Simulation summary

When the (011) surface of Zn4Ti3Ge3O16 (P1) is calculated with r²SCAN, the surface formation energy is 1.1 J/m^2.
When the (0 0 1) surface plane of Fe2Pd5Pt2 (C2/m, #12) is calculated with r²SCAN, the work function φ is 5.0 eV.
When NbInB (Cmcm) is calculated with r2SCAN+rVV10, the cell volume per atom is 16 A^3/atom.
When the (02-21) surface plane of CaAl3 (R-3m, #166) is calculated with r²SCAN, the surface formation energy is 0.9 J/m^2.
We ran r²SCAN on Sc2Ti11Mo8Pt3B24 (Pmmm, #47) and found that its cell volume per atom is 10 A^3/atom.
We ran r²SCAN on Sr2CeZrO6 (P21/c, #14) and found that its cell volume per atom is 15 A^3/atom.
When RbLiNb2O4 (P-3m1, #164) is calculated with r²SCAN, the modulus of rigidity is 98 GPa and the E-modulus is 243 GPa.
When CoNi2B3 (Cmcm, #63) is calculated with r²SCAN, the largest atomic magnetic moment is 0.64 μB, the volume magnetization μ0M is 0.00 T, the spin polarization ratio at the Fermi energy (absolute value) is 0.00 % and the E(lowest non-FM order) − E(FM) is -15 meV per magnetic atom.